First-principles data

MgCr5S8 (No. 119); r2SCAN; magnetization M: 1.14 μB per atom